{"formula": "Ca2MgCrN4", "sg": "Pmn21", "xc": "r²SCAN", "hole effective mass along b [m₀]": 1.7, "hole effective mass along the c axis [m₀]": 1.9, "effective hole mass parallel to a [m₀]": 4.4}
{"formula": "Rb2BaPuO5", "sg": "Immm, No. 71", "xc": "r²SCAN", "hole effective mass along b [m₀]": 6.4, "effective hole mass parallel to a [m₀]": 15}
{"formula": "LaGaOS2", "sg": "Pca21", "xc": "r²SCAN", "hole effective mass along the c axis [m₀]": 1.2, "effective hole mass parallel to a [m₀]": 1.2, "hole effective mass along b [m₀]": 1.8}
{"formula": "C11H14Cl3NO3", "sg": "P21", "xc": "r2SCAN+rVV10", "m* of holes at 13° from the normal to (001) [m₀]": 9.4, "hole band mass in a direction inclined at 13° to [100] [m₀]": 21, "hole effective mass along b [m₀]": 21}
{"formula": "Cs3VBr6", "sg": "R-3c, No. 167", "xc": "r2SCAN+U+rVV10", "hole effective mass in the ab plane [m₀]": 10, "hole effective mass along the c axis [m₀]": 30}
{"formula": "KCu(SO4)2", "sg": "C2/m, No. 12", "xc": "r²SCAN", "hole effective mass along b [m₀]": 1.0}
{"formula": "Li2TlReBr8", "sg": "P-1, No. 2", "xc": "r2SCAN+rVV10", "hole mass 2° off the c-axis [m₀]": 0.19, "hole effective mass m_h* at 14° to the [1−10] axis [m₀]": 3.1}
{"formula": "CsLuGeSe3", "sg": "P21/m, No. 11", "xc": "r2SCAN+rVV10", "hole effective mass along b [m₀]": 0.45, "hole effective mass m_h* at 2° to the [101] axis [m₀]": 0.96, "hole effective mass m_h* at 12° to the [10−1] axis [m₀]": 20}
{"formula": "Tc2Br3F3", "sg": "P2/c, No. 13", "xc": "r2SCAN+rVV10", "hole effective mass at 10° from the normal to the bc plane [m₀]": 8.8, "hole effective mass along b [m₀]": 12, "hole mass 10° off the c-axis [m₀]": 28}
{"formula": "TlCuCoCl6", "sg": "P1, No. 1", "xc": "r2SCAN+U+rVV10", "hole effective mass m_h* at 7° to the [011] axis [m₀]": 1.7, "hole effective mass m_h* at 3° to the [01−1] axis [m₀]": 2.8, "hole effective mass at 7° from the normal to the bc plane [m₀]": 6.8}
{"formula": "SrAl2Cm2O7", "sg": "I4/mmm", "xc": "r²SCAN", "hole effective mass in the ab plane [m₀]": 1.8, "hole effective mass along the c axis [m₀]": 36}
{"formula": "NaLiBa2Cl6", "sg": "P21/c, No. 14", "xc": "r2SCAN+rVV10", "hole band mass in a direction inclined at 9° to [100] [m₀]": 1.7, "hole effective mass along b [m₀]": 5.0, "m* of holes at 9° from the normal to (001) [m₀]": 5.4}
{"formula": "KNaSeO3", "sg": "P-3m1, No. 164", "xc": "r²SCAN", "hole effective mass in the ab plane [m₀]": 25, "hole effective mass along the c axis [m₀]": 2.6}
{"formula": "CdCr2PaO8", "sg": "I-4m2, No. 119", "xc": "r2SCAN+U", "hole effective mass in the ab plane [m₀]": 32, "hole effective mass along the c axis [m₀]": 0.62}
{"formula": "TlCdCl2F", "sg": "P21/m, No. 11", "xc": "r2SCAN+rVV10", "hole band mass in a direction inclined at 6° to [100] [m₀]": 1.5, "hole effective mass along b [m₀]": 2.5, "m* of holes at 6° from the normal to (001) [m₀]": 8.2}
{"formula": "Ti3O5", "sg": "P2/c, No. 13", "xc": "r2SCAN+U", "hole effective mass at 5° from the normal to the bc plane [m₀]": 5.2, "hole effective mass along b [m₀]": 7.2, "hole mass 5° off the c-axis [m₀]": 26}